Calculated properties

| compound | symmetry | system | theory | remark | result |
|---|---|---|---|---|---|
| the aqueous conversion of [Sc(C5H7O2)(OH)(H2O)3]⁺ (octahedral, singlet, ligand bound by 2 carbonyl O) to [Sc(C5H7O2)(OH)(H2O)4]⁺ (pentagonal bipyramidal, singlet, ligand bound by 2 carbonyl O) | - | balanced by liquid water; ligand, in any protonation state: acetylacetonate | r²SCAN-D4/SMD//B3LYP-D4 with no outer waters | not checked against measurements | standard Gibbs free energy change at 25 °C 11.2 kJ mol⁻¹ |
| monoclinic zirconium dioxide | P21/c | N-Ge pair (N(O)–Ge(Zr)), charge 0, spin 1/2, on the O site with 3 Zr at a mean 2.09 Å, about C1 symmetry, nucleus: Zr with 6 O at 2.03 to 2.27 Å and 1 N at 2.28 Å, 2.28 Å from the atom with the most spin | DD-PBE0 on HSE06 geometries | this charge is never the stable one; the isotropic part is numerically unsure by about 3 MHz; the isotropic part lacks core polarization | ⁹¹Zr Fermi contact term A_iso 13.6 MHz |
| entrance-channel complex of the gas-phase NbH3F2 + AlH3 → NbH4F + AlH2F exchange reaction | - | total electron spin 0 | PW6B95-D3(BJ)//ωB97X-D3(BJ) | not checked against measurements | enthalpy change from the free reactants at 298 K -119.1 kJ mol⁻¹ |
| MoHCp(CO)3 adsorbed on Mo(110) precovered with 9.1 NH per nm² | - | slab area 1.75 × 10⁻¹⁴ cm² per cell | optB88-vdW//rev-vdW-DF2 | the same calculation in rev-vdW-DF2 missed its lab check on clean surfaces; an adsorbed state may be short-lived; it may split as it lands; the layer has a lower arrangement that the search missed | adsorption energy, with more negative values meaning stronger binding -3.96 eV; ΔE_ads relative to the clean surface (positive = weaker adsorption) 1.28 eV |
| cubic AlIr | Pm-3m | La diffusing by the vacancy mechanism, occupying the Al lattice site, associated with a missing Al atom | r²SCAN | - | Bader charge on La at the saddle point 1.24 e; m_La at the TS 0 Bohr magnetons; defect relaxation volume in the saddle-point configuration 20.0 Å3; closest La-Ir contact in the saddle-point configuration 2.72 angstrom; closest La-Al contact in the saddle-point configuration 3.03 angstrom |
| wurtzite Al0.75Sc0.25N co-doped with Mg (4.17% of cation sites) and Si (4.17% of cation sites) | - | stress-free, single Al32Sc12Si2Mg2N48 special quasirandom structure, lowest-barrier path found without constraints for polarization reversal in 48 formula units | GGA-PBEsol | not checked against measurements | ferroelectric switching barrier 71.7 meV per formula unit |
| Si-Si oxidation by ClO⁻(aq) at SiH(OH)-Si (edge of H-passivated Si10 cage, Si(100) cluster model) | - | stepwise oxidation mechanism, 3 additional explicit waters, etchant concentration 1 mol/L | r²SCAN-D4/SMD//B3LYP-D4 | this method missed its lab check; only the oxidant's O transfer was searched, and its Cl transfer may be much faster | ΔG‡ at 25 °C (maximum rise in G from the reactants or any prior minimum) 34.3 kJ mol⁻¹; log10 of the Eyring rate constant per bond (s⁻¹) at 25 °C and 1 M etchant 6.8 |
| IGZO (InGaZnO4) | - | recoil event initiated on the oxygen sublattice, layered Ga/Zn-ordered phase, axes b < a < c, first shell 1 Ga and 3 In, N = 182, 0 K, initial velocity along [-0.93 1 -0.13], 51° from the nearest neighbour bond, O atom 3.3 Å along the track at 0.7 Å impact parameter, one trajectory, recoil energy 20.6 eV | r²SCAN | not checked against measurements; may be off, as a trajectory didn't conserve energy well | highest potential energy of any trajectory frame, referenced to the ideal crystal 15.54 eV |
| bare (111) slab of bixbyite-phase In2O3 | - | surface In atom (bonded to 5 O, and to F of the adsorbate; 0.9 Å below the adsorbate-free surface's top heavy atom) beside reacted WF6 (split into F5W (on In and O) and F (on In)), coverage = 0.56/nm2 | r²SCAN ΔSCF on r²SCAN+rVV10 geometries | its lab check passed, but had no case like this; other products may be lower | binding energy offset of the indium 3d5/2 photoemission peak from the substrate's own peak -0.10 eV; In 3d5/2 core-level shift excluding final-state screening, relative to the same line of the substrate -0.32 eV; core-hole screening contribution to the In 3d5/2 BE shift relative to the substrate signal 0.22 eV |
| CHCHCHCHCHCO* on Rh(100) | - | - | RPBE//rev-vdW-DF2 | the same calculation in rev-vdW-DF2 missed its lab check | formation energy relative to CH4(g), H2O(g) and H2(g) 7.52 eV |
| hydroxylated HfO2 (monoclinic) (-111), 2.3 terminal + 2.3 bridging OH/nm^2 | - | reaction O-H* + Cu(hfac)(vtms) → O-Cu(vtms)* + Hhfac (first ligand exchange; vtms = vinyltrimethylsilane), slab model with a 1.31 nm² lateral cell | RPBE//r²SCAN+rVV10 | r2SCAN+rVV10 missed its lab check on barriers; a higher saddle may lie on the way; a lower path may exist; other bonds change too; the path ends above the lowest product, and the step's own rise may be far lower | max(Ej − Ei) over all states i and later states j of the reaction path, including the desorbed state 2.61 eV |
| bare β-Ga2O3(010) | - | etch step (*F)(*O)2(*OH)GaF2 → the surface without it + GaF3(g) (GaF3 leaving; once the site has reacted with 3 HF), 1.37 nm² cell | RPBE//r²SCAN+rVV10 | not checked against measurements; it's only for a move to another site; the surface is metastable, as it has a lower form | ΔE to the adsorbed products, before desorption 0.08 eV |
| the aqueous cleavage of the Sn-O bond of Sn(OH)3-OSn(OH)2CH3 (a cluster model of a tin-oxo resist) by OH⁻ | - | 3 further explicit waters, etchant at 1 mol/L, hydrolysis | LC-ωPBE-D3(BJ)/SMD//B3LYP-D4 | this method missed its lab check; includes the metal's uptake of water; the metal may hold too few waters; forms with a further bridge, which can be much lower, were left out | relative Gibbs energy of the pre-reactive complex (25 °C, separated reactants as zero) -91.0 kJ mol⁻¹; Gibbs free energy of activation for Sn–O bond cleavage at 25 °C relative to the separated reactants -54.9 kJ mol⁻¹; free energy of the product complex with respect to the isolated reactants at 25 °C -72.8 kJ mol⁻¹ |
| H_i defect in amorphous In-W oxide, cation ratio In:W = 5:1 | - | 165-atom cell, configuration 6 | HSE06 (relaxed in HSE06) + transition-state theory with r²SCAN prefactors | a learned potential made the glass; the activation energy is too high, to judge by measurements on In-Ga-Zn oxides | log₁₀ D_eff (cm² s⁻¹) at 200 °C, accounting for trapping in charge state -1, with the Fermi level at the conduction-band minimum -15.4; log₁₀ D_eff (cm² s⁻¹) at 400 °C, accounting for trapping in charge state -1, with the Fermi level at the conduction-band minimum -10.8 |
| gaseous HfCp2H2 | - | name: bis(cyclopentadienyl)dihydridohafnium | binary-encounter-Bethe (BEB) theory on G0W0 levels//ωB97X-D3(BJ) | not checked against measurements | electron-impact total ionization cross section (TICS) at 70 eV 29.8 Å²; electron-impact total ionization cross section (TICS) at 100 eV 28.6 Å²; electron-impact total ionization cross section (TICS) at 200 eV 22.3 Å²; electron-impact total ionization cross section (TICS) at 500 eV 12.9 Å²; electron-impact total ionization cross section (TICS) at 1000 eV 7.79 Å² |
| gaseous CuHCl | - | name: chlorohydridocopper | binary-encounter-Bethe (BEB) theory on G0W0 levels//ωB97X-D3(BJ) | not checked against measurements | electron-impact total ionization cross section (TICS) at 100 eV 7.14 Å²; electron-impact total ionization cross section (TICS) at 200 eV 6.05 Å²; electron-impact total ionization cross section (TICS) at 500 eV 3.91 Å²; electron-impact total ionization cross section (TICS) at 1000 eV 2.50 Å² |
| corundum (aluminum oxide) | - | Y-C pair (Y(Al)–C(O)), charge 0, spin 1, about C1 symmetry, nucleus: C with 3 Al at 1.93 to 2.10 Å and 1 Y at 2.35 Å, part of the defect and with the most spin | r²SCAN on HSE06 geometries | - | Voronoi spin population of the atom 1.473 electrons |
| α-cristobalite SiO2(101) with 4.9 single silanols per nm² | - | reaction O-H* + InMe2(dmp) → O-InMe(dmp)* + CH4 (first ligand exchange; dmp = 3-dimethylaminopropyl), 1.63 nm² cell | r²SCAN+rVV10 | not checked against measurements | initial-state adsorption energy ΔE_ads (negative if energetically favourable) -0.85 eV; ΔE_rxn (separated reactants → separated products) -1.74 eV; net energy change from isolated reactants to isolated products at the most favorable site examined -2.04 eV; energy of reaction with all products still adsorbed, relative to the isolated reactants -1.48 eV |
| non-crystalline In–Ga–Zn oxide with [In]:[Ga]:[Zn] = 1:3:2 | - | O atom (neighbours Ga at 1.87 Å (which has 4 O), Ga at 1.88 Å (4 O), In at 2.16 Å (5 O); 2.72 Å from the defect) at an O vacancy (charge +2; the missing O was bonded to 2 In and 1 Ga; nearest metals In at 2.2 Å, Ga at 2.8 Å, In at 3.0 Å, Zn at 3.2 Å and Ga at 3.3 Å), 1 eV broadening, energies calibrated against the measured ZnO peak | r²SCAN with half a core hole | not checked against measurements; a learned potential made the glass | oxygen K-edge photoabsorption cross section at peak 1 of 2 1.30 Mb; peak absorption cross section at the oxygen K edge (2nd peak out of 2) 1.14 Mb |
| amorphous In-Zn oxide (In:Zn = 5:1) | - | O atom (bonded to 5 In at 2.12 to 2.62 Å), defect-free, quenched sample 4 | LAK on r²SCAN geometries | such values missed their lab check; a learned potential made the glass | nuclear quadrupole coupling constant C_Q of ¹⁷O 3.55 MHz |
| the aqueous cleavage of the Si-N bond of Si(NHSiH3)F2-NHSiH3 (a cluster model of silicon nitride) by two HF | - | 3 further explicit waters, etchant at 1 mol/L, its parts already together, associative path | LC-ωPBE-D3(BJ)/SMD//B3LYP-D4 | this method missed its lab check; in ωB97M-V/SMD it lies below a neighboring minimum, so is no barrier from that side | ΔG(separated reactants → TS2) at 25 °C (H transfer) 16.7 kJ mol⁻¹; G(TS3, H transfer) − G(isolated reactants) at 25 °C 11.7 kJ mol⁻¹; free energy of the fourth transition state (forming the Si–O bond) with respect to the isolated reactants at 25 °C 21.9 kJ mol⁻¹ |
| amorphous In-Ga-Zn oxide (In:Ga:Zn = 3:1:2) | - | O atom (of a hydroxyl; neighbours In at 2.25 Å (which has 5 O), In at 2.27 Å (5 O), In at 2.51 Å (7 O); H at 0.979 Å; 0.98 Å from the defect) at interstitial H (charge +1; as a hydroxyl; nearest metals Zn at 2.5 Å, In at 2.5 Å, In at 2.8 Å, In at 2.9 Å and Ga at 2.9 Å) | r²SCAN | such values missed their lab check; a learned potential made the glass | nuclear quadrupole coupling constant C_Q of ¹⁷O -5.40 MHz; asymmetry parameter η of the electric field gradient tensor 0.26 |
| β-Si3N4(0001) with 6.0 NH2 and 6.0 NH per nm² | - | etch step (*N)SiF3 + H2S(g) → *NH + SiF3(SH)(g) (H2S breaking the last Si-N back bond; once the site has reacted with 2 HF; the site also has a dative bond), 1.50 nm² cell | HSE06-D3(BJ)//r²SCAN+rVV10 | other bonds change too; the reference surface relaxed to a lower form | computed Eg of the thin slab at the TS, surface states included 4.83 eV; computed thin-slab band gap including surface states after the reaction step and removal of any gaseous product 4.20 eV; slab HOMO energy vs. vacuum after reaction, with any gas-phase product removed -4.94 eV; E_LUMO of the reacted slab (E_vac = 0, any gas product removed) -0.74 eV |
| reaction NiCp(NO)* → Ni(cyclo[CCHCHCHCH])(NO)* + H* on Ni-terminated δ-Ni2Si(100) (axes b < a < c) precovered with 13.4 Si per nm² | - | slab area 1.05 × 10⁻¹⁴ cm² per cell | RPBE//rev-vdW-DF2 | the surface itself rearranges | transition-state energy referenced to the vapor-phase reactant 0.66 eV |
| interstitial H in the SiO2/Ge(001) interface region | - | 0.4 Å from interface 2 in a-SiO2, bonded to 1 O for q = +1 and to 1 O for q = -1 | HISS | one site in one model; a metastable level in HSE06; includes a wider rearrangement of the stack; its rebonding leaves an atom further out short of a bond; the H stays a proton, with its electrons on the stack's own atoms; its depth differs with its charge; the same calculation in HSE06 missed its lab check | 0/-1 CTL with respect to the VBM of Ge 0.38 eV |
| bare anatase TiO2(101) | - | reaction AlMe2(OiPr) → AlMe(OiPr)* + Me* (dissociative adsorption), simulation box cross-sectional area: 1.16 nm2 | transition-state theory on r²SCAN+rVV10 | this method missed its lab check on barriers; a lower path may exist | log10(kf/s⁻¹) at 100 °C starting from the adsorbed pre-reaction complex 2.8; log10(kf/s⁻¹) at 200 °C starting from the adsorbed pre-reaction complex 5.1; log10(kf/s⁻¹) at 300 °C starting from the adsorbed pre-reaction complex 6.6; log10(kf/s⁻¹) at 400 °C starting from the adsorbed pre-reaction complex 7.6 |
| amorphous In-Ga-Zn oxide (In:Ga:Zn = 1:1:2) | - | O atom (neighbours Ga at 1.82 Å (which has 3 O), Zn at 1.87 Å (4 O), Zn at 1.95 Å (4 O); 3.23 Å from the defect) at an O vacancy with one H 3.4 Å away (charge 0; as H on metal; the missing O was bonded to 1 Ga and 3 Zn; the metals nearest to the vacant site are Zn at 1.8 Å, Ga at 1.8 Å, Zn at 2.9 Å, Zn at 3.4 Å and Zn at 3.4 Å) | HSE06 on r²SCAN geometries | not checked against measurements; a learned potential made the glass; this form is never the stable one in HSE06 | one-third of the trace of the ¹⁷O hyperfine tensor -45.3 MHz; ¹⁷O hyperfine principal value (smallest in magnitude) -27.7 MHz; ¹⁷O hyperfine coupling Ayy (intermediate-magnitude principal value) -28.3 MHz; ¹⁷O HFC tensor principal value of greatest magnitude -79.8 MHz |
| Si(100)-(2×1), with one F on each dimer atom | - | C atom (in C2H8NSi; bonded to 3 H and N; one of 2 alike) of reacted SiH3(NMe2) (split into C2H8FNSi (with F from the slab, with no bond to the surface) and H (on Si)), coverage 0.85 per nm² | PBEsol ΔSCF on r²SCAN+rVV10 geometries | not checked against measurements; other products may be lower | core-level C 1s binding-energy shift (relative to C bonded to 3 H and N in gaseous SiH3(NMe2)) -0.19 eV |
| aqueous NH3-assisted H2O2 oxidation of the Ge-H bond of GeH2(GeH3)-H, a cluster model for germanium | - | +3 explicit H2O, [preassociated etchant] = 1 M, one-step oxidation | LC-ωPBE-D3(BJ)/SMD//B3LYP-D4 | this method missed its lab check; B3LYP-D4 and ωB97M-V disagree, so the saddle may be misplaced; ωB97M-V's barriers for Ge and SiGe are far above those from measured etch rates | ΔG‡ at 25 °C (maximum rise in G from the reactants or any prior minimum) 181.0 kJ mol⁻¹; log10 of the reaction rate per bond in 1/s from the Eyring equation at 25 °C with the preassociated etchant complex at 1 M -18.9 |
| zinc-blende indium(III) phosphide | F-43m | Ga-for-P substitution (Ga(P)), charge 0, spin 1, about C3v symmetry, nucleus: In with 4 P at 2.56 Å, 4.92 Å from the atom with the most spin, mean of 3 alike | r²SCAN on HSE06 geometries | the ground state is unsure | Voronoi spin population of the atom -0.002 electrons |
| cubic nickel monoaluminide (NiAl) | Pm-3m | Cd-for-Ni substitution (Cd(Ni)) | RPBE on r²SCAN geometries | not checked against measurements | Cd impurity formation energy, referenced to bulk Cd and bulk Ni 2.65 eV |
| product-side complex on the gas-phase ligand-exchange pathway from Rh(C2H5)2Cl + Zn(C2H5)2 to Rh(C2H5)3 + Zn(C2H5)Cl | - | total electron spin 0 | ωB97M-V//ωB97X-D3(BJ) | not checked against measurements | enthalpy change from the free reactants at 298 K -147.7 kJ mol⁻¹ |